DFT results

Calculations on Be<sub>3</sub>MgSeTe<sub>3</sub> in R3m, No. 160 with PBEsol yield a volume per atom of 23 Å³/atom.